We ran r2SCAN+rVV10 with HSE06 band edges on an O-for-I substitution (O$_{\mathrm{I}}$) in platinum triiodide (C2/c, no. 15) (8f lattice site located at 0.14, 0.1, 0.12) and found that its FWHM at 300 K of the luminescence from hole capture by a centre of charge -1 is 0.18 eV.

We ran HSE06 on a F-for-Se substitution (F$_{\mathrm{Se}}$) in In$_{2}$Se$_{4}$Te (I4/m, no. 87) and found that its (+/−) charge transition level above the VBM is 1.33 eV and its (+/−) charge transition level below the CBM is 0.72 eV.

We ran r²SCAN on an AlNTi$_{3}$(110) slab (Pm-3m, no. 221) (terminated by TiAlN over 2 Ti) and found that its work function φ is 3.63 eV.

We ran r2SCAN+U on an AlF$_{5}$Fe(110) slab (Immm, no. 71) (terminated by half a plane of F over F and FeAlF$_{2}$, from the bulk band edges) and found that its valence band maximum below the vacuum level is 6.60 eV.

When the neutral Cu vacancy (V$_{\mathrm{Cu}}$) in Al$_{4}$CuMg (Cmcm, no. 63) (Cu-rich limit) is calculated with r²SCAN, the formation energy without structural relaxation is 1.23 eV and the net magnetic moment change Δμ is 0.0 μB.

When a Li-for-Ca substitution (Li$_{\mathrm{Ca}}$) in ordered Sr$_{0.75}$Ca$_{0.25}$O (Cmmm, no. 65) is calculated with r2SCAN with HSE06 band edges, the (0/−) charge transition level above the VBM is 0.92 eV and the (0/−) charge transition level below the CBM is 3.89 eV.

We ran HSE06 on a vacancy–Zr defect pair (V$_{\mathrm{O}}$–Zr$_{\mathrm{Y}}$) in cubic yttrium oxide and found that its E$_{bind}$ (energy released on pairing) for Fermi level at the host's own trapped hole's level is -0.47 eV, its E$_{bind}$ (energy released on pairing) for E$_{F}$ at midgap is -0.47 eV, its E$_{bind}$ (energy released on pairing) for E$_{F}$ at the CBM is 0.17 eV and its E$_{bind}$ (energy released on pairing) for neutral defects is 0.33 eV.

We ran HSE06 on a silver indium sulfide(100) slab (Pna2$_{1}$, no. 33) (terminated by AgInS$_{2}$ over AgInS$_{2}$ and AgInS$_{2}$, from the bulk band edges) and found that its electron affinity χ is 5.01 eV.

When La on Hf's site next to Ta on Hf's site in HfO2 (Pca21) is calculated with HSE06 (remark: some electrons of La_Hf–Ta_Hf(-6) may be the host's own; La_Hf–Ta_Hf(-6) may not be converged; some electrons of Ta_Hf(-5) may be the host's own; Ta_Hf(-5) may not be converged), the E$_{bind}$ (energy released on pairing) for E$_{F}$ at the CBM is -0.28 eV.

We ran r²SCAN on the (11-20) surface of Mo3S4 (R-3) (ending in S over MoS) and found that its work function φ is 5.48 eV.

We ran r²SCAN on a CGaZr$_{2}$(10-11) slab (R-3m, no. 166) (terminated by half a plane of Ga over Zr) and found that its mean of the two principal surface stresses (tension positive) is 1.2 N/m.

When the neutral O vacancy (V$_{\mathrm{O}}$) in Nb$_{4}$O$_{6}$Sr (P4/mmm, no. 123) (Wyckoff position 2h (0.5, 0.5, 0.12), in the O-rich limit) is calculated with r²SCAN, the energy of formation is 6.16 eV.

When a (023)-oriented surface of karrooite (magnesium dititanate) (terminated by O over O and O, from the bulk band edges) is calculated with r²SCAN, the valence band maximum below the vacuum level is 7.49 eV.

We ran HSE06 on a N-for-Se substitution (N$_{\mathrm{Se}}$) in zinc-blende ZnSe (F-43m, no. 216) (remark: shallow levels aren't counted) and found that its only thermodynamically stable charge state is -1 e.

We ran HSE06 on a F-for-Se substitution (F$_{\mathrm{Se}}$) in Cu$_{2}$HfSe$_{3}$ (C2/m, no. 12) (4i position, fractional coordinates 0.42, 0, 0.65) and found that its (+/0) charge transition level above the VBM is 1.21 eV and its (+/0) charge transition level below the CBM is 0.06 eV.

When Ba on In's site in BaIn2O4 (P21/m) (site 2e at 0.35 0.25 0.87) is calculated with r2SCAN with HSE06 band edges, the (0/−) charge transition level above the VBM is 1.17 eV and the (0/−) charge transition level below the CBM is 2.53 eV.